Simulation summary

ZnCdV2O7 (space group C2, #5) was studied in SevenNet-0 (machine-learned potential), where its G_VRH equals 14.76 GPa, its VRH-averaged elastic modulus E equals 42.00 GPa, its largest normal-mode wavenumber at the simulation cell's Brillouin-zone center equals 877.8 1/cm, its ν_VRH equals 0.423, its longitudinal sound velocity v_l (polycrystalline) equals 5.068 km s⁻¹ and its aggregate shear-wave velocity V_S equals 1.848 km s⁻¹.